{"formula": "DyHg₄Lu₃", "sg": "Im3̄m", "xc": "DFT (PBEsol)", "Hubbard-I f-to-conduction-band excitation energy [eV]": 4.5}
{"formula": "BiBrNd", "sg": "P4/nmm", "xc": "r2SCAN+rVV10", "compression modulus [GPa]": 42}
{"formula": "Al₂CsKO₄ (001)", "sg": "Pbca", "xc": "r2SCAN+rVV10", "surface energy per unit area [J/m^2]": 1.2}
{"formula": "Mo₇NiSc₂", "sg": "P4/mmm", "xc": "r2SCAN meta-GGA", "average volume per atom [Å³ per atom]": 16}
{"formula": "GeSnTe₂", "sg": "Cm", "case": "temperature: 900, bands: hse06, carriers: electrons, doping: 19", "xc": "phonons at Γ and the response to a field (r2SCAN)", "zero-frequency dielectric constant ε(0) given to AMSET": 79.6, "effective polar phonon frequency in energy units [meV]": 17}
{"formula": "Cu3MoO6", "sg": "Pa-3", "case": "double counting: following, kelvin: 600", "xc": "r2SCAN+DMFT at 600 K", "magnetic-ion character at the poorer band edge in DMFT, set to 0 if gapless or if a wide band determines the gap [%]": 43}
{"formula": "Mg₂O₈Ti₃", "sg": "P4₃32", "xc": "PBE0", "clamped-ion dielectric permittivity ε(∞)": 3.90, "lowest zone-center optical phonon frequency [cm-1]": 121, "highest zone-centre vibrational frequency including the LO shift [cm-1]": 833}
{"formula": "Ag₃Mg", "sg": "P4/mmm", "xc": "r2SCAN meta-GGA", "shear modulus of elasticity [GPa]": 28, "tensile modulus [GPa]": 75}
{"formula": "BrCl₄IPr₂", "sg": "Pm", "xc": "Boltzmann equation in r2SCAN+rVV10", "wave-like tunneling fraction of the lattice thermal conductivity at 300 K from the Boltzmann transport equation with r2SCAN [%]": 8.78, "κL,max/κL,min (r2SCAN+vdW, 300 K)": 1.9, "lowest directional κL at 300 K (r2SCAN+vdW) [W/m·K]": 1.06, "mode-averaged phonon linewidth normalized by frequency at 300 K in r2SCAN with van der Waals corrections [%]": 2.7, "κl,avg (300 K, phonon BTE, r2SCAN) [W/m·K]": 1.47}
{"formula": "Mg₅Pd₅Sb", "sg": "R3m", "xc": "r2SCAN+rVV10", "compression modulus [GPa]": 91}
{"formula": "CHf₂N₃Ta₂", "sg": "R3̄m", "xc": "r2SCAN meta-GGA", "theoretical density [g/cm^3]": 14.24, "atomisation energy per atom [eV per atom]": 7.71, "D(EF) [per eV per atom]": 0.29}
{"formula": "Bi₆CaS₄", "sg": "P3̄m1", "xc": "r2SCAN meta-GGA", "theoretical density [g/cm^3]": 7.08, "energy relative to competing phases [meV atom⁻¹]": 49, "atomisation energy per atom [eV per atom]": 3.10, "D(EF) [per eV per atom]": 0.09}